We ran HSEsol on Ca<sub>7</sub>BeZn<sub>16</sub>Sb<sub>16</sub> in P3m1, #156 and found that its formation enthalpy is -0.45 eV per atom.
We ran r2SCAN+U+rVV10 on Ti<sub>2</sub>MoSi(PO<sub>4</sub>)<sub>6</sub> in R3, #146 and found that its formation enthalpy is -2.57 eV per atom.
We ran HSE06 hybrid DFT on BaVO3 in P4/mbm and found that its formation enthalpy is -2.83 eV per atom.
We ran r2SCAN meta-GGA on Ni<sub>2</sub>RuSi<sub>6</sub> in P-3m1, #164 and found that its formation enthalpy is -0.35 eV per atom.
When Hf<sub>2</sub>GeAs in P6<sub>3</sub>/mmc, #194 is calculated with r2SCAN meta-GGA, the formation enthalpy is -0.90 eV per atom.
When Na<sub>2</sub>Ni<sub>3</sub>Ge<sub>5</sub> in Ibam, #72 is calculated with r2SCAN+rVV10, the formation enthalpy is -0.18 eV per atom.
We ran r2SCAN meta-GGA on Ca4Pt in I4/mmm and found that its formation enthalpy is -0.49 eV per atom.
We ran r2SCAN meta-GGA on Sm<sub>2</sub>HfN<sub>3</sub> in C2/m, #12 and found that its formation enthalpy is -1.83 eV per atom.
We ran r2SCAN meta-GGA on Al<sub>2</sub>Ge<sub>2</sub>O<sub>7</sub> in P2<sub>1</sub>/c, #14 and found that its formation enthalpy is -2.43 eV per atom.
When Ba<sub>6</sub>Mo<sub>5</sub>O<sub>20</sub>(AsO<sub>4</sub>) in P-1, #2 is calculated with r2SCAN meta-GGA, the formation enthalpy is -2.61 eV per atom.
We ran r2SCAN+rVV10 on YGaTe in P4/nmm, #129 and found that its formation enthalpy is -0.97 eV per atom.
When ScZrP<sub>2</sub> in I4<sub>1</sub>/amd, #141 is calculated with r2SCAN meta-GGA, the formation enthalpy is -1.63 eV per atom.
When Gd2O3 in P63mc is calculated with r2SCAN meta-GGA, the formation enthalpy is -3.62 eV per atom. In the lab, Gd2O3 (Ia-3) shows a formation enthalpy of -1819.6 kJ/mol (298.15 K).
We ran r2SCAN+rVV10 on RePd<sub>2</sub> in P-3m1, #164 and found that its formation enthalpy is 0.06 eV per atom.
When EuZn<sub>7</sub>Ni<sub>8</sub>(CN)<sub>32</sub> in I222, #23 is calculated with r2SCAN meta-GGA, the formation enthalpy is 0.14 eV per atom.
We ran r2SCAN meta-GGA on CdInBr<sub>3</sub> in Pnma, #62 and found that its formation enthalpy is -0.95 eV per atom.